Calculated properties

## near-interface Si dangling bond backed by three O, SiO₂ on Si₀.₇₅Ge₀.₂₅(001) strained to Si, 3.6 Å into the amorphous SiO2 from interface 2, total charge 0, reaction: Si• + H2S → Si-SH + H
DFT (r2SCAN) results
remark: one path at one site in one model; only H's modes are counted, with one too many at the saddle; not checked against measurements
zero-point energy correction to the forward activation energy, with hydrogen: -0.148 eV
zero-point correction to the forward migration or reaction barrier for ²H: -0.105 eV
zero-point energy correction to the reverse barrier for hydrogen: 0.031 eV
ΔZPE of the reverse barrier with deuterium: 0.022 eV
change in reaction energy due to zero-point energy, for hydrogen: -0.179 eV
reaction-energy shift from zero-point motion for ²H: -0.127 eV